Within PET-OMat-S (machine-learned potential), clinocervantite (SbO$_{2}$) (+1.6% strain along the [001] axis, no transverse cell relaxation) is found to have a strain energy of 2.061 meV atom⁻¹ and a uniaxial stress (tension positive) of 3.034 GPa. Within PBEsol, AlY$_{3}$N$_{4}$ (space group Pm, No. 6) is found to have a m$_{h}$* (harmonic average over directions) of 0.675 mₑ, an isotropic shear modulus μ (Hill approximation) of 40.93 GPa, a modulus of elasticity (Hill average) of 111.2 GPa, a Poisson's ratio (Voigt–Reuss–Hill average) of 0.358 and an aggregate compressional wave velocity V$_{P}$ of 6.255 km/s. GaIn$_{2}$As$_{2}$Sb (space group P$\bar{3}$m1, No. 164) ((0001)-plane biaxial strain: -1.6%) was studied in optB88-vdW, where its computed band-gap energy equals 0.00 eV. Within r²SCAN, NbSSe (space group P$\bar{3}$m1, No. 164) is found to have a N(E) within ~0.2 eV of E$_{F}$ of 0.878 states/eV per atom. Within PBE, Cr$_{2}$BiYO$_{6}$ (space group R3, No. 146) is found to have a volume per atom of 12.7 Å^3/atom. Within PET-OMat-S (machine-learned potential), NiPdPtCo$_{3}$ (space group Pmm2, No. 25) (remark: without LO-TO splitting) is found to have a maximum zone-center phonon frequency (no LO-TO splitting) of 241 cm^-1. Within MACE-MPA-0 (machine-learned potential), Cs$_{2}$Te$_{3}$ (space group Cmc2$_{1}$, No. 36) (remark: doubtful: it relaxed to a cell whose proportions differ from the given one's by over 8%) is found to have an isotropic shear modulus μ (Hill approximation) of 5.15 GPa, a modulus of elasticity (Hill average) of 13.11 GPa, a Poisson's ratio (Voigt–Reuss–Hill average) of 0.273, an aggregate compressional wave velocity V$_{P}$ of 1.947 km/s, a polycrystalline transverse sound velocity of 1.088 km/s and a Debye characteristic temperature from elastic data of 98.20 K. ZrAl$_{2}$BaO$_{6}$ (space group R32, No. 155) (at p = 6 GPa) was studied in rigid-ion Morse (force field), where its lowest q = 0 optical phonon frequency ν$_{opt}$ (minus sign if imaginary) equals -236.6 cm^-1. CoAu2Cu (space group C2/m) (+1% biaxial strain in the (100) plane) was studied in PBEsol, where its distance from Cu to its farthest first-shell neighbor equals 2.834 Å and its (100) out-of-plane strain equals -0.912 %. GeSiCSn (space group R3m, No. 160) was studied in rVV10, where its ΔE$_{f}$ equals 0.22 eV atom⁻¹. Within PBE, Co$_{2}$Zr$_{9}$As$_{4}$ (space group P4/mbm, No. 127) is found to have a lattice parameter a of 12.36 Å and a length of lattice vector c of 3.715 Å. Within PBE, ordered Sc$_{0.5}$Al$_{0.5}$N (space group P4/mmm, No. 123) (remark: doubtful) is found to have a total (electronic + ionic) dielectric constant of 95.9.